Simulation summary

NiVTe₅ (Cmcm, #63) / r2SCAN+rVV10 / D(E_F) with spin-orbit interaction 0.35 per eV per atom
AuAs₄ (P2₁/c, #14) / r²SCAN / D(E_F) with spin-orbit interaction 0.28 per eV per atom
Y₃IrPtIn₃ (P6̄, #174) / r²SCAN / D(E_F) with spin-orbit interaction 0.53 per eV per atom
Ta₃VRu₂ (P4/mmm, #123) / r²SCAN / D(E_F) with spin-orbit interaction 0.47 per eV per atom / SOC-corrected cohesive energy 6.94 eV/atom
Sr₃RhSb₂ (Pnma, #62) / r2SCAN+rVV10 / D(E_F) with spin-orbit interaction 0.40 per eV per atom
W₃Al₄ (I4/mmm, #139) / r²SCAN / D(E_F) with spin-orbit interaction 0.60 per eV per atom / SOC-corrected cohesive energy 5.35 eV/atom
MnAu₅Bi (P4/mmm, #123) / r²SCAN / D(E_F) with spin-orbit interaction 0.32 per eV per atom
YbTc₂O₈ (P3̄m1, #164) / r2SCAN+rVV10 / D(E_F) with spin-orbit interaction 0.54 per eV per atom
Fe₂RhPt (Pmmm, #47) / r²SCAN / D(E_F) with spin-orbit interaction 0.54 per eV per atom / SOC-corrected cohesive energy 5.16 eV/atom
La2Ni2Sn3 (Cmcm) / r²SCAN / D(E_F) with spin-orbit interaction 0.48 per eV per atom
LaAu₄Al₈Ge (I4/mmm, #139) / r²SCAN / D(E_F) with spin-orbit interaction 0.24 per eV per atom
SrSn₂ (P3̄m1, #164) / r²SCAN / D(E_F) with spin-orbit interaction 0.08 per eV per atom
VPd2Pt4 (C2/m) / r²SCAN / D(E_F) with spin-orbit interaction 0.91 per eV per atom
Sr2Au2BiAs (P-6m2) / r2SCAN+rVV10 / D(E_F) with spin-orbit interaction 0.09 per eV per atom
Zr₅Pb₃Te (P6₃/mcm, #193) / r²SCAN / D(E_F) with spin-orbit interaction 0.30 per eV per atom
Ca₁₃Pt₂ (P1̄, #2) / r²SCAN / D(E_F) with spin-orbit interaction 0.87 per eV per atom / SOC-corrected cohesive energy 2.81 eV/atom
WPt2Cu (P4/mmm) / r²SCAN / D(E_F) with spin-orbit interaction 0.45 per eV per atom / SOC-corrected cohesive energy 5.70 eV/atom
Mg₄AuGa (P4/mmm, #123) / r²SCAN / D(E_F) with spin-orbit interaction 0.48 per eV per atom
Sc₂RuBi (P4/mmm, #123) / r²SCAN / D(E_F) with spin-orbit interaction 0.29 per eV per atom
LaAu₃Ga₄ (P4/mmm, #123) / r²SCAN / D(E_F) with spin-orbit interaction 0.43 per eV per atom
copper antimony diselenide (Cm, #8) / r2SCAN+rVV10 / D(E_F) with spin-orbit interaction 0.10 per eV per atom
Ti₂Ta₂C₃ (C2/m, #12) / r²SCAN / D(E_F) with spin-orbit interaction 0.27 per eV per atom / SOC-corrected cohesive energy 7.59 eV/atom
RhPtZnAl (F4̄3m, #216) / r²SCAN / D(E_F) with spin-orbit interaction 0.49 per eV per atom / SOC-corrected cohesive energy 4.71 eV/atom
Ti6VBi2 (P-62m) / r²SCAN / D(E_F) with spin-orbit interaction 0.82 per eV per atom
Y₄Te₃ (I4̄3d, #220) / r2SCAN+rVV10 / D(E_F) with spin-orbit interaction 0.26 per eV per atom
Y4RuBi (C2/c) / r²SCAN / D(E_F) with spin-orbit interaction 0.78 per eV per atom
Nb₂WCo₉ (P4/mmm, #123) / r²SCAN / D(E_F) with spin-orbit interaction 0.46 per eV per atom / SOC-corrected cohesive energy 5.12 eV/atom
V₆WMo₂ (Fmmm, #69) / r²SCAN / D(E_F) with spin-orbit interaction 1.05 per eV per atom
tellane (P2₁/m, #11) / r2SCAN+rVV10 / D(E_F) with spin-orbit interaction 0.14 per eV per atom
Y₆Te₂Se (C2/m, #12) / r2SCAN+rVV10 / D(E_F) with spin-orbit interaction 0.55 per eV per atom
Sr6RhAu2 (P21/c) / r²SCAN / D(E_F) with spin-orbit interaction 0.57 per eV per atom
HfFe₄B₄ (P4₂/nmc, #137) / r²SCAN / D(E_F) with spin-orbit interaction 0.30 per eV per atom / SOC-corrected cohesive energy 5.75 eV/atom